Task: estimate the DFT (r2SCAN) result for BaCrRuH7 (P42/mmc) (remark: not an altermagnet).
Answer: current spin polarization P (maximized over direction) 0.00 %, maximal altermagnetic spin-splitting energy 0.00 eV and average altermagnetic spin splitting 0.000 eV

Q: What does r2SCAN+U give for MnSn(PO4)2 (P21/m)?
A: The current spin polarization P (maximized over direction) is 0.00 %, the maximal altermagnetic spin-splitting energy is 0.00 eV and the average altermagnetic spin splitting is 0.000 eV.

Task: estimate the r2SCAN+U result for MoZnO3 (C2/c) (remark: not an altermagnet).
Answer: current spin polarization P (maximized over direction) 0.00 %, maximal altermagnetic spin-splitting energy 0.00 eV and average altermagnetic spin splitting 0.000 eV

Q: What does r2SCAN+U give for TiMn2O6 (Pnc2) (remark: not an altermagnet)?
A: The current spin polarization P (maximized over direction) is 0.00 %, the maximal altermagnetic spin-splitting energy is 0.00 eV and the average altermagnetic spin splitting is 0.000 eV.

Q: What does DFT (r2SCAN) give for Fe4DySi2 (Pnnm) (remark: not an altermagnet)?
A: The current spin polarization P (maximized over direction) is 0.00 %, the maximal altermagnetic spin-splitting energy is 0.00 eV and the average altermagnetic spin splitting is 0.000 eV.

Q: What does DFT (r2SCAN) give for gadolinium aluminate perovskite (remark: not an altermagnet)?
A: The current spin polarization P (maximized over direction) is 0.00 %, the maximal altermagnetic spin-splitting energy is 0.00 eV and the average altermagnetic spin splitting is 0.000 eV.

Q: What does r2SCAN+U give for V2AlO4 (Cm) (remark: not an altermagnet)?
A: The current spin polarization P (maximized over direction) is 0.00 %, the maximal altermagnetic spin-splitting energy is 0.00 eV and the average altermagnetic spin splitting is 0.000 eV.

Task: estimate the DFT (r2SCAN) result for Fe2Tb3Si3 (Cmcm).
Answer: current spin polarization P (maximized over direction) 0.00 %, maximal altermagnetic spin-splitting energy 0.00 eV, average altermagnetic spin splitting 0.000 eV and stabilization energy of the best altermagnetic state over the best non-altermagnetic state -60.7 meV per magnetic atom

Task: estimate the DFT (r2SCAN) result for Ru2Ca2O7 (Fd-3m) (remark: not an altermagnet).
Answer: current spin polarization P (maximized over direction) 0.00 %, maximal altermagnetic spin-splitting energy 0.00 eV and average altermagnetic spin splitting 0.000 eV

Task: estimate the DFT (r2SCAN) result for Cr2CsF6 (Imma) (remark: not an altermagnet).
Answer: current spin polarization P (maximized over direction) 0.00 %, maximal altermagnetic spin-splitting energy 0.00 eV and average altermagnetic spin splitting 0.000 eV

Q: What does DFT (r2SCAN) give for MnInO5As (C2/c) (remark: not an altermagnet)?
A: The current spin polarization P (maximized over direction) is 0.00 %, the maximal altermagnetic spin-splitting energy is 0.00 eV and the average altermagnetic spin splitting is 0.000 eV.

Task: estimate the r2SCAN+U result for InCu6O8 (Fm-3m) (remark: not an altermagnet).
Answer: current spin polarization P (maximized over direction) 0.00 %, maximal altermagnetic spin-splitting energy 0.00 eV and average altermagnetic spin splitting 0.000 eV

Task: estimate the DFT (r2SCAN) result for CoMn2Ge2 (P-6m2) (remark: not an altermagnet).
Answer: current spin polarization P (maximized over direction) 0.00 %, maximal altermagnetic spin-splitting energy 0.00 eV and average altermagnetic spin splitting 0.000 eV

Task: estimate the DFT (r2SCAN) result for chromium(III) sulfide (Cr2S3) (R-3c).
Answer: current spin polarization P (maximized over direction) 0.00 %, maximal altermagnetic spin-splitting energy 0.00 eV, average altermagnetic spin splitting 0.000 eV and stabilization energy of the best altermagnetic state over the best non-altermagnetic state -74.3 meV per magnetic atom

Q: What does r2SCAN+U give for guyanaite (chromium oxyhydroxide) (Pmn2_1)?
A: The current spin polarization P (maximized over direction) is 0.00 %, the maximal altermagnetic spin-splitting energy is 0.00 eV, the average altermagnetic spin splitting is 0.000 eV and the stabilization energy of the best altermagnetic state over the best non-altermagnetic state is -19.1 meV per magnetic atom.

Q: What does r2SCAN+U give for Cu3CaGe4O12 (Im-3) (remark: not an altermagnet)?
A: The current spin polarization P (maximized over direction) is 0.00 %, the maximal altermagnetic spin-splitting energy is 0.00 eV and the average altermagnetic spin splitting is 0.000 eV.

Task: estimate the DFT (r2SCAN) result for CrVSiO4F (C2/c) (remark: not an altermagnet).
Answer: current spin polarization P (maximized over direction) 0.00 %, maximal altermagnetic spin-splitting energy 0.00 eV and average altermagnetic spin splitting 0.000 eV

Task: estimate the r2SCAN+U result for YCrSbO6 (Cc) (remark: not an altermagnet).
Answer: current spin polarization P (maximized over direction) 0.00 %, maximal altermagnetic spin-splitting energy 0.00 eV and average altermagnetic spin splitting 0.000 eV

Q: What does r2SCAN+U+rVV10 give for orthorhombic copper germanate (Pmma) (remark: not an altermagnet)?
A: The current spin polarization P (maximized over direction) is 0.00 %, the maximal altermagnetic spin-splitting energy is 0.00 eV and the average altermagnetic spin splitting is 0.000 eV.

Task: estimate the DFT (r2SCAN) result for Al2Co2Mn2SrSi2 (P4mm).
Answer: current spin polarization P (maximized over direction) 6 %, maximal altermagnetic spin-splitting energy 0.48 eV, average altermagnetic spin splitting 0.145 eV and stabilization energy of the best altermagnetic state over the best non-altermagnetic state 1.5 meV per magnetic atom

Task: estimate the r2SCAN+U result for cobalt pyrovanadate (Co2V2O7) (C2/c) (remark: not an altermagnet).
Answer: current spin polarization P (maximized over direction) 0.00 %, maximal altermagnetic spin-splitting energy 0.00 eV and average altermagnetic spin splitting 0.000 eV

Q: What does r2SCAN+U give for MoSbO4 (Cc) (remark: not an altermagnet)?
A: The current spin polarization P (maximized over direction) is 0.00 %, the maximal altermagnetic spin-splitting energy is 0.00 eV and the average altermagnetic spin splitting is 0.000 eV.

Task: estimate the DFT (r2SCAN) result for CoCe2Se4 (P2_1) (remark: not an altermagnet).
Answer: current spin polarization P (maximized over direction) 0.00 %, maximal altermagnetic spin-splitting energy 0.00 eV and average altermagnetic spin splitting 0.000 eV

Q: What does DFT (r2SCAN) give for Fe3Ir4Ga (P4/mmm) (remark: not an altermagnet)?
A: The current spin polarization P (maximized over direction) is 0.00 %, the maximal altermagnetic spin-splitting energy is 0.00 eV and the average altermagnetic spin splitting is 0.000 eV.